diffusion of the pair of substitutional S and a vacancy on Si sites along the coherent interface of C54 TiSi2(001) with O-terminated α-quartz SiO2(0001) (surface unit cell ratio 1:1, rotation angle 0.1°, SiO2 strain -2.9% and -3.4%, axis convention a < b < c) was studied in RPBE (remark: the same calculation in r2SCAN missed its lab check; an idealized interface), where its segregation energy referenced to the identical defect in bulk TiSi2 (negative values favor segregation) equals -2.78 eV.